DFT results

We ran r²SCAN on ordered Sc1.5In0.5N (space group P63/mmc, #194) and found that its field gradient Vzz (In) is -28.7 ×10²¹ V/m², its field gradient's asymmetry (In) is 0.00, its quadrupole coupling size (In) is 536 MHz, its highest NQR line (In) is 89.3 MHz, its field gradient Vzz (N) is 0.36 ×10²¹ V/m² and its field gradient's asymmetry (N) is 0.00.
We ran r²SCAN on Au3 Zn1 (space group Cmce, #64) and found that its field gradient Vzz (Zn) is 1.83 ×10²¹ V/m², its field gradient's asymmetry (Zn) is 0.54, its quadrupole coupling size (Zn) is 5.39 MHz and its highest NQR line (Zn) is 1.54 MHz.
When Al4 Ga1 Pd1 (space group I41/amd, #141) is calculated with r²SCAN, the field gradient Vzz (Pd) is -0.50 ×10²¹ V/m², the field gradient's asymmetry (Pd) is 0.00, the quadrupole coupling size (Pd) is 8.04 MHz, the highest NQR line (Pd) is 2.41 MHz, the field gradient Vzz (Ga) is 0.56 ×10²¹ V/m² and the field gradient's asymmetry (Ga) is 0.00.
We ran r2SCAN+rVV10 on Ce2 Rb1 S8 Sb1 (space group Cm, #8) and found that its field gradient Vzz (Rb) is 2.28 ×10²¹ V/m², its field gradient's asymmetry (Rb) is 0.69, its quadrupole coupling size (Rb) is 7.37 MHz, its highest NQR line (Rb) is 3.97 MHz, its field gradient Vzz (Ce) is 7.64 ×10²¹ V/m² and its field gradient's asymmetry (Ce) is 0.61.
When Ag1 S6 Ti3 (space group R-3, #148) is calculated with r²SCAN, the field gradient Vzz (Ag) is -1.71 ×10²¹ V/m², the field gradient's asymmetry (Ag) is 0.00, the field gradient Vzz (S) is 2.61 ×10²¹ V/m², the field gradient's asymmetry (S) is 0.28, the quadrupole coupling size (S) is 4.38 MHz and the highest NQR line (S) is 2.22 MHz.
We ran r²SCAN on As1 Si5 Y8 (space group I-4, #82) and found that its field gradient Vzz (As) is 7.96 ×10²¹ V/m², its field gradient's asymmetry (As) is 0.00, its quadrupole coupling size (As) is 59.8 MHz and its highest NQR line (As) is 29.9 MHz.
When La8FeIn2 (space group C2/m) is calculated with r²SCAN, the field gradient Vzz (Fe) is 6.66 ×10²¹ V/m², the field gradient's asymmetry (Fe) is 0.21, the field gradient Vzz (In) is 5.20 ×10²¹ V/m², the field gradient's asymmetry (In) is 0.84, the quadrupole coupling size (In) is 97.1 MHz and the highest NQR line (In) is 15.2 MHz.
When Ba2ZnSn2 (space group C2/m) is calculated with r²SCAN, the field gradient Vzz (Zn) is 7.72 ×10²¹ V/m², the field gradient's asymmetry (Zn) is 0.12, the quadrupole coupling size (Zn) is 22.8 MHz and the highest NQR line (Zn) is 6.81 MHz.
We ran r²SCAN on Ac1 Li1 N4 Th2 (space group Cmcm, #63) and found that its field gradient Vzz (Th) is 25.2 ×10²¹ V/m², its field gradient's asymmetry (Th) is 0.16, its quadrupole coupling size (Th) is 1897 MHz and its highest NQR line (Th) is 566 MHz.
When Sr4AgZn3 (space group Pmm2) is calculated with r²SCAN, the field gradient Vzz (Ag) is -6.40 ×10²¹ V/m² and the field gradient's asymmetry (Ag) is 0.95.
When As2 Cs8 Se1 (space group Immm, #71) is calculated with r2SCAN+rVV10, the field gradient Vzz (As) is -4.25 ×10²¹ V/m², the field gradient's asymmetry (As) is 0.11, the quadrupole coupling size (As) is 31.9 MHz, the highest NQR line (As) is 16.0 MHz, the field gradient Vzz (Se) is 5.86 ×10²¹ V/m² and the field gradient's asymmetry (Se) is 0.09.
When In3TeCl7 (space group Cm) is calculated with r2SCAN+rVV10, the field gradient Vzz (Te) is 1.10 ×10²¹ V/m² and the field gradient's asymmetry (Te) is 0.92.
When Ag1 Pd3 Sr2 (space group P63/mmc, #194) is calculated with r²SCAN, the field gradient Vzz (Sr) is -0.51 ×10²¹ V/m², the field gradient's asymmetry (Sr) is 0.00, the quadrupole coupling size (Sr) is 3.75 MHz, the highest NQR line (Sr) is 0.625 MHz, the field gradient Vzz (Pd) is -10.9 ×10²¹ V/m² and the field gradient's asymmetry (Pd) is 0.22.
When Al8 B1 Ir4 (space group I41/acd, #142) is calculated with r²SCAN, the field gradient Vzz (B) is 2.63 ×10²¹ V/m², the field gradient's asymmetry (B) is 0.05, the quadrupole coupling size (B) is 2.58 MHz and the highest NQR line (B) is 1.29 MHz.
We ran r²SCAN on F5 Nb1 O1 Rb2 (space group I4mm, #107) and found that its field gradient Vzz (Rb) is 1.70 ×10²¹ V/m², its field gradient's asymmetry (Rb) is 0.15, its quadrupole coupling size (Rb) is 5.50 MHz, its highest NQR line (Rb) is 2.76 MHz, its field gradient Vzz (Nb) is -10.9 ×10²¹ V/m² and its field gradient's asymmetry (Nb) is 0.00.
We ran r2SCAN+rVV10 on Bi1 La1 S1 (space group P4/nmm, #129) and found that its field gradient Vzz (La) is -3.52 ×10²¹ V/m², its field gradient's asymmetry (La) is 0.00, its quadrupole coupling size (La) is 17.5 MHz, its highest NQR line (La) is 3.76 MHz, its field gradient Vzz (Bi) is -89.2 ×10²¹ V/m² and its field gradient's asymmetry (Bi) is 0.00.
We ran r²SCAN on Ga1 La1 P1 Rh2 (space group P4/nmm, #129) and found that its field gradient Vzz (La) is 5.71 ×10²¹ V/m², its field gradient's asymmetry (La) is 0.00, its quadrupole coupling size (La) is 28.5 MHz, its highest NQR line (La) is 6.10 MHz, its field gradient Vzz (Ga) is -3.06 ×10²¹ V/m² and its field gradient's asymmetry (Ga) is 0.00.
When Ba2PdAu (space group P21/m) is calculated with r²SCAN, the field gradient Vzz (Pd) is 5.13 ×10²¹ V/m², the field gradient's asymmetry (Pd) is 0.25, the quadrupole coupling size (Pd) is 81.8 MHz and the highest NQR line (Pd) is 24.3 MHz.
When Hf2 Ni1 W1 (space group P4/mmm, #123) is calculated with r²SCAN, the field gradient Vzz (Ni) is -2.77 ×10²¹ V/m², the field gradient's asymmetry (Ni) is 0.00, the quadrupole coupling size (Ni) is 10.8 MHz and the highest NQR line (Ni) is 5.42 MHz.
We ran r²SCAN on Ni2 Si3 Zr2 (space group Cmcm, #63) and found that its field gradient Vzz (Ni) is 2.32 ×10²¹ V/m², its field gradient's asymmetry (Ni) is 0.52, its quadrupole coupling size (Ni) is 9.08 MHz and its highest NQR line (Ni) is 4.74 MHz.
When Br4 Cs3 Tl1 (space group P2/c, #13) is calculated with r2SCAN+rVV10, the field gradient Vzz (Tl) is -1.13 ×10²¹ V/m² and the field gradient's asymmetry (Tl) is 0.76.
We ran r²SCAN on B2 Co5 Ge1 Zn2 (space group P4/mbm, #127) and found that its field gradient Vzz (Zn) is 2.14 ×10²¹ V/m², its field gradient's asymmetry (Zn) is 0.32, its quadrupole coupling size (Zn) is 6.32 MHz, its highest NQR line (Zn) is 1.86 MHz, its field gradient Vzz (Ge) is 7.56 ×10²¹ V/m² and its field gradient's asymmetry (Ge) is 0.00.
We ran r2SCAN+U on C1 Cs1 O5 Pu1 (space group P63/mmc, #194) and found that its field gradient Vzz (Cs) is 1.86 ×10²¹ V/m², its field gradient's asymmetry (Cs) is 0.00, its quadrupole coupling size (Cs) is 0.154 MHz, its highest NQR line (Cs) is 0.033 MHz, its field gradient Vzz (C) is 2.87 ×10²¹ V/m² and its field gradient's asymmetry (C) is 0.00.
When ZnGaAlTe2Se2 (space group P1) is calculated with r2SCAN+rVV10, the field gradient Vzz (Zn) is 0.50 ×10²¹ V/m², the field gradient's asymmetry (Zn) is 0.29, the quadrupole coupling size (Zn) is 1.49 MHz, the highest NQR line (Zn) is 0.438 MHz, the field gradient Vzz (Ga) is -0.45 ×10²¹ V/m² and the field gradient's asymmetry (Ga) is 0.16.